Computed values

orthorhombic Hf0.5Zr0.5O2 between TiN(111) electrodes with 5.6 more O per nm², O atom (bonded to 2 Hf at 2.10 to 2.20 Å and 2 Ti at 2.23 to 2.41 Å; 2.3 Å from the defect's centre; 1.5 Å into the orthorhombic Hf0.5Zr0.5O2 from the electrode's outer plane that the polarization points towards) at a Ti vacancy (in the electrode's outer plane that the polarization points towards) in a stack
functional: PBEsol ΔSCF on r²SCAN geometries
remark: atoms' shifts narrowly missed their lab check; one small model of the interface; the oxide has a head-to-head domain wall; the shift's zero is unsure by a few tenths of an eV
core-level O 1s binding-energy shift (relative to the mean line 3 to 5.5 Å from the metal in the orthorhombic Hf0.5Zr0.5O2 without the defect): -0.46 eV
initial-state part of the O 1s shift (relative to the mean line 3 to 5.5 Å from the metal in the orthorhombic Hf0.5Zr0.5O2 without the defect): -0.03 eV
final-state (screening) part of the O 1s shift (relative to the mean line 3 to 5.5 Å from the metal in the orthorhombic Hf0.5Zr0.5O2 without the defect): -0.43 eV

IrSi [Pnma], randomly placed interstitial O atoms, 6.0 per 100 lattice sites
functional: DFT (PBEsol)
g(EF), electronic density of states per atom at the Fermi level: 0.31 states/(eV atom)

isolated Mo atom on a single WS2 layer
functional: DFT (PBEsol)
remark: the same calculation in r2SCAN+rVV10 missed its lab check on barriers; assumes that the spin changes freely along the path; functionals disagree on its spin
lowest hopping diffusion barrier: 0.630 eV

the gas-phase dissociative ionization e⁻ + CFI3 → CFI2 + I⁺ + 2 e⁻
functional: CCSD(T)//ωB97X-D3(BJ)
thermodynamic threshold energy at 0 K: 12.04 eV

In2O3 in the amorphous phase, O atom (bonded to 4 In; 3.24 Å from the defect) at interstitial H (charge -1; as a hydroxyl; nearest metals In at 2.6 Å, In at 2.7 Å, In at 2.8 Å, In at 2.8 Å and In at 3.1 Å)
functional: r2SCAN meta-GGA
remark: such values missed their lab check; a learned potential made the glass; it may ionize in a larger cell; metals trap two of the electrons, and in HSE06 such forms are almost never as stable as charge +1; includes a lasting rearrangement of the glass
¹⁷O quadrupole coupling C_Q (eQV_zz/h): -1.68 MHz
quadrupolar asymmetry: 0.43

vacant N site near the junction of Si2N2O with the (001) surface of Si, 0.4 Å into the Si from interface 2, at a site bonded to 3 Si
functional: HSE06 hybrid DFT
remark: one site in one model; the carrier is trapped on other atoms nearby; this method missed its lab check
a_iso (29Si, atom with the most spin, q = +2): -897.5 MHz

the aqueous cleavage of the Ge-Ge bond of Ge(GeH3)(SiH3)(OH)-GeH3 (a cluster model of SiGe) by HF2⁻, 3 further explicit waters, etchant at 1 mol/L, direct path with no adduct
functional: r²SCAN-D4/SMD//B3LYP-D4
remark: this method missed its lab check; ωB97M-V's barriers for Ge and SiGe are far above those from measured etch rates
Gibbs free energy barrier at 25 °C (largest rise from the reactants or any preceding minimum): 130.1 kJ mol⁻¹
log10 of the per-bond transition state theory rate in s⁻¹ at 25 °C in 1 M etchant: -10.0

amorphous multicomponent oxide with In, Ga and Zn cations in a mole ratio of 4:1:1, Ga atom (bonded to 5 O; 3.93 Å from the defect) at an O vacancy (charge +2; the missing O was bonded to 3 In and 1 Ga; nearest metals In at 2.2 Å, Ga at 2.2 Å, In at 2.4 Å, In at 2.7 Å and Zn at 3.0 Å)
functional: r2SCAN meta-GGA
remark: not checked against measurements; a learned potential made the glass; includes a lasting rearrangement of the glass; without the cell's charged background, about 0.2 eV higher per unit of positive charge; with the core hole its sign may differ
Ga 1s XPS binding energy shift (initial-state approximation) referenced to the mean of all Ga sites in the defect-free film: 0.52 eV
defect-induced initial-state shift in the Ga 1s binding energy of the same atom: 0.26 eV

gaseous NiCl2, name: nickel dichloride
functional: ωB97M-V//ωB97X-D3(BJ)
change in anion energy upon geometry optimization from the neutral structure: -0.07 eV

fragmentation of gaseous AsHBr2⁺ to AsHBr⁺ and a neutral Br atom
functional: ωB97M-V//ωB97X-D3(BJ)
remark: not checked against measurements
D(0 K): 1.57 eV

ThCr2Si2-type SrPd2Sb2 [I4/mmm], r2SCAN structure
functional: DFT (PBEsol)
areal ballistic conductance for transport normal to the (001) plane: 0.578 ×10¹⁵ S/m²
areal ballistic conductance for transport normal to the (100) plane: 0.433 ×10¹⁵ S/m²
areal ballistic conductance for transport normal to the (110) plane: 0.427 ×10¹⁵ S/m²
areal ballistic conductance for transport normal to the (101) plane: 0.460 ×10¹⁵ S/m²
areal ballistic conductance for transport normal to the (111) plane: 0.444 ×10¹⁵ S/m²

gaseous Fe(C4H6)(CO)2, name: (butadiene)dicarbonyliron
functional: binary-encounter-Bethe (BEB) theory on Hartree-Fock orbitals with an ωB97M-V threshold
remark: not checked against measurements; Hartree-Fock's electronic state may differ from DFT's; a ground state's spin is unsure
k_ion (Maxwellian electrons, kBT = 2 eV): 6.6e-16 m³/s
k_ion (Maxwellian electrons, kBT = 3 eV): 3.8e-15 m³/s
k_ion (Maxwellian electrons, kBT = 5 eV): 2.1e-14 m³/s
k_ion (Maxwellian electrons, kBT = 10 eV): 1e-13 m³/s

amorphous carbon-doped silicon oxide (SiCOH) with a methyl/Si molar ratio of two thirds (represented by Si27C18O45H54), one CO2 molecule, at one cell's bottleneck, centred 1.94 Å from the nearest atom of the undisturbed glass, closest contact O to H 2.41 Å
functional: r²SCAN+rVV10
remark: not checked against measurements; the glass is a bond-switching model; what the saddle joins is unconfirmed; the top is approximate, as no saddle converged
energy barrier for permeation from the gas phase to the highest saddle point on the most favourable path through the glass: -0.16 eV
Ea for diffusion (highest transition state on the easiest route through the glass vs. the most stable site): 0.23 eV
zero-point energy correction to the permeation barrier: 0.02 eV

grain-boundary diffusion of O along the (10-11)[1-210] symmetric tilt boundary of hcp Ru
functional: RPBE
remark: the same calculation in r2SCAN missed its lab check
solute segregation energy from the preferred site in bulk ruthenium (negative for binding): -0.77 eV

MgO (rock salt), (111) film clamped to the lattice of TiN, space group Fm-3m
functional: DFT (PBEsol)
remark: not checked against measurements; functionals give different space groups
strain energy with respect to the stress-free structure: 0.1 meV per formula unit
mean biaxial stress (negative if compressive): -0.7 GPa
applied in-plane strain ε∥ (biaxial, tensile > 0): -0.16 %

uncovered monoclinic HfO2(-111), reaction SiMe3Cl → SiMe3* + Cl* (dissociative adsorption), 1.31 nm² cell
functional: r²SCAN+rVV10
R(Si-O) in the transition-state geometry, new bond: 2.21 Å
R(Cl-Hf) in the transition-state geometry, new bond: 2.78 Å
TS bond length of the Si–Cl bond that is cleaved: 2.25 Å
minimum possible magnitude of the imaginary frequency at the saddle point: 107 cm^-1

Ca6Cu2Sn7 [C2/m], r2SCAN structure, axes b < c < a
functional: DFT (PBEsol)
ρλ product (constant mean free path, from the direction-averaged conductivity): 28.7 ×10⁻¹⁶ Ω m²

neutral La atom interacting with a neutral Hf atom in vacuum, lowest electronic state found, head-on collision, by centre-of-mass energy
functional: scalar-relativistic CCSD(T)
remark: not checked against measurements
internuclear separation at closest approach for E = 1000 eV: 0.751 Å

clean Cu(111) surface, band of the bend of NH bonded to C and two Cu (the 3rd highest in wavenumber of 4 such; one mode per cell) at the reacting site after the step aniline → NHPh* + H* (aniline dissociates at a bond to H), 0.9 nm² cell
functional: r²SCAN+rVV10
remark: such values missed their lab check in r2SCAN+rVV10; the product may have lower forms
band position (harmonic approximation): 528 cm^-1

hexagonal BN, Hf_B
functional: HSE06 hybrid DFT
remark: this method missed its lab check on levels
zero-phonon transition energy for hole capture by the q = 0 defect: 3.88 eV
reorganisation energy λ for hole capture by a centre of charge 0: 0.89 eV
mean phonon energy ħω for hole capture at q = 0: 107 meV
lower bound on the HR factor for hole capture at charge 0: 8.4
classical hole capture barrier from the configuration coordinate diagram (initial charge 0): 2.50 eV
Eem (radiative h⁺ capture, initial charge 0): 2.99 eV

low quartz (SiO2), nearest-neighbor Ga_Si–H_i pair, charge +1, spin 1/2, about C1 symmetry, nucleus: Ga with 4 O at 1.74 to 1.92 Å, part of the defect, 1.91 Å from the atom with the most spin
functional: DD-PBE0 on HSE06 geometries
remark: HSE06, which gave the structure, may spread the hole too far; the isotropic part lacks core polarization
⁶⁹Ga isotropic hyperfine coupling: -77.4 MHz
axial hyperfine coupling constant b of ⁶⁹Ga (with A∥ = a + 2b): 1.03 MHz

underdense amorphous InGaZnO4 of density 4.75 g/cm³, O atom (bonded to 2 In and 1 Ga at 1.81 to 2.37 Å), defect-free, quenched sample 2
functional: LAK on r²SCAN geometries
remark: such values missed their lab check; a learned potential made the glass
¹⁷O quadrupole coupling C_Q (eQV_zz/h): -3.95 MHz

otherwise H-covered Si(001)-2×1, reaction Br* + H* → HBr(g) (recombinative desorption) at the two atoms of one dimer (Si-Br and Si-H), 2.36 nm² cell
functional: transition-state theory on r²SCAN+rVV10
remark: this method missed its lab check on barriers; a lower path may exist; the products lie above the transition state
log k (base 10, s⁻¹), 400 °C: -7.9
log k (base 10, s⁻¹), 600 °C: -2.8
log k (base 10, s⁻¹), 800 °C: 0.5
log k (base 10, s⁻¹), 1000 °C: 2.7

ordered GeSe0.75S0.25 [P-1], Hf_Ge, an ordered alloy, on the 2i site with 1 S + 2 Se neighbours at a mean 2.53 Å
functional: r²SCAN+rVV10
net atomic charge of Hf from Bader analysis, defect charge state +2: 2.07 e
net atomic charge of Hf from Bader analysis, defect charge state +1: 1.88 e

Ge (Fd-3m) with As on 1.85% of the Ge sites (8.1×10²⁰ cm⁻³), periodic array of neutral dopants, at the undoped r2SCAN lattice, no spin-orbit coupling, conduction band edge taken at L
functional: TASK on r²SCAN geometries
remark: the same calculation in HSE06 missed its lab check; the band edge that is followed isn't the host's outermost in this method
calculated band gap change of the undoped host at the same electron concentration in a jellium background: -0.014 eV

SiBr3* → SiBr2* + Br* on the Si-terminated Mo3Si(110) surface
functional: optB88-vdW//rev-vdW-DF2
remark: the same calculation in rev-vdW-DF2 missed its lab check
forward activation barrier from the adsorbed reactant: 0.20 eV

neutral Mn atom interacting with a neutral Hf atom in vacuum, lowest electronic state found, relative to the separate atoms
functional: scalar-relativistic ωB97M-V
remark: not checked against measurements
E_int at R = 0.7 Å: 651.9 eV
E_int at R = 0.8 Å: 361.9 eV
E_int at R = 0.9 Å: 205.8 eV

gas-phase reaction Te(SiMe3)Cl → TeCl + SiMe3
functional: PBE0-D3(BJ)
Te-Si bond distance to the departing ligand in the reactant complex: 2.529 Å
total Wiberg-Mayer bond order to the leaving ligand: 0.91
relaxed force constant (1/compliance constant) of the scissile bond: 144 N/m
total Bader charge of the departing ligand in the reactant complex: 0.57 e
electronic dissociation energy to unrelaxed fragments: 305 kJ mol⁻¹

Ir(111), with a quarter layer of O in fcc hollows (2×2), C atom (bonded to 3 H and C) of intact adsorbed (1,3-cyclohexadiene)(methylcyclopentadienyl)iridium, coverage 0.98 per nm²
functional: r²SCAN on r²SCAN+rVV10 geometries
remark: the hole is probably overscreened in this small cell
q_Bader(C) with the core hole (hole charge included): -1.15 e
ΔN_Bader of the adsorbate (core-hole state minus ground state, overestimates charge transfer): 0.53

R-type WS2/MoS2 heterobilayer (WS2 on top) with AbA CaC stacking, sites lettered from the bottom, anions in capitals, strained to a common lattice
functional: DFT-LDA
remark: not checked against measurements
relative energy with respect to AbA BcB stacking: -1.54 meV per unit cell
vertical distance between the nearest atomic planes of adjacent layers: 2.908 Å
electrostatic potential difference (vacuum above minus vacuum below): 124.7 mV
interlayer shear mode of rigid layers: 23.1 cm^-1
layer-breathing phonon frequency with the layers treated as rigid: 34.0 cm^-1

an adlayer of CH2CHCH2 on Al/Ir-terminated IrAl(110), 1.02 nm² cell
functional: rev-vdW-DF2
work function for an areal density of 1.0 adsorbates per nm²: 4.66 eV
Δq_Bader per adsorbate (mean, negative for electron gain) at 1.0 nm⁻²: -0.23 e
work function for an areal density of 2.0 adsorbates per nm²: 4.32 eV
Δq_Bader per adsorbate (mean, negative for electron gain) at 2.0 nm⁻²: -0.28 e
work function for an areal density of 2.9 adsorbates per nm²: 3.97 eV
Δq_Bader per adsorbate (mean, negative for electron gain) at 2.9 nm⁻²: -0.32 e

Pca2_1 Hf0.5Zr0.5O2:(Y,Ga) with 3.12% Y and 3.12% Ga on the cation sublattice and 1.56% charge-compensating V_O on the O sublattice, stress-free, one quasi-random Hf15Zr15YGaO63 cell
functional: r²SCAN+rVV10
mean static dielectric constant at fixed strain: 23.7
long-axis (a) static dielectric constant, strain-clamped: 20.3
static relative permittivity εr along the b axis at constant strain: 24.6
εcc(0) at fixed strain, c being the polar axis: 26.2